Computed values

r²SCAN run on ZnBe5O6 [P31m] finished: largest normal-mode wavenumber at the simulation cell's Brillouin-zone center = 847.5 cm-1, mixing energy relative to BeO and ZnO in the P63mc structure = 38.97 meV atom⁻¹
r²SCAN run on CaInAlCl6 [P312] finished: largest normal-mode wavenumber at the simulation cell's Brillouin-zone center = 336.0 cm-1
GGA-PBEsol run on Ti2SrBaN4 [I-4] finished: largest normal-mode wavenumber at the simulation cell's Brillouin-zone center = 827.9 cm-1, mixing energy relative to BaTiN2 and SrTiN2 in the I-42d structure = 12.57 meV atom⁻¹
r2SCAN+D3(BJ) run on GaScS3 [P2_1/m] finished: largest normal-mode wavenumber at the simulation cell's Brillouin-zone center = 410.2 cm-1
PET-MAD-S 1.6 (machine-learned potential) run on Pd3Al [Immm] finished: largest normal-mode wavenumber at the simulation cell's Brillouin-zone center = 239.9 cm-1
SevenNet-l3i5 (machine-learned potential) run on NiRh3Zr8 [P422] finished: largest normal-mode wavenumber at the simulation cell's Brillouin-zone center = 219.6 cm-1, mixing energy relative to RhZr2 and NiZr2 in the I4/mcm structure = 5.854 meV atom⁻¹
HSE06 run on BiGa2Sb [P-4m2] finished: largest normal-mode wavenumber at the simulation cell's Brillouin-zone center = 210.6 cm-1, mixing energy relative to GaSb and GaBi in the F-43m structure = 7.116 meV atom⁻¹
GGA-PBEsol run on CaFeOS [P21], +1.2% biaxial strain in the (100) plane finished: largest normal-mode wavenumber at the simulation cell's Brillouin-zone center = 568.5 cm-1, highest spin magnetic moment among all atomic sites = 2.790 μ_B, strain energy per atom = 2.007 meV atom⁻¹, mean biaxial stress (tension positive) = 1.607 GPa
HSE06 run on Rb3Cr3Se2S4 [P1] finished: largest normal-mode wavenumber at the simulation cell's Brillouin-zone center = 328.9 cm-1, highest spin magnetic moment among all atomic sites = 3.097 μ_B, mixing energy relative to RbCrSe2 and RbCrS2 in the R3m structure = 9.360 meV atom⁻¹
HSE06 run on Al2Ca3Se6 [R3] finished: largest normal-mode wavenumber at the simulation cell's Brillouin-zone center = 412.8 cm-1
SevenNet-0 (machine-learned potential) run on K2SiF2Cl4 [C2/m] finished: largest normal-mode wavenumber at the simulation cell's Brillouin-zone center = 927.1 cm-1
HSE06 run on SnMnNa2S4 [I-4], biaxial ε∥ = +3%, (001) plane finished: largest normal-mode wavenumber at the simulation cell's Brillouin-zone center = 362.2 cm-1, highest spin magnetic moment among all atomic sites = 4.468 μ_B, strain energy per atom = 2.889 meV atom⁻¹, mean biaxial stress (tension positive) = 0.616 GPa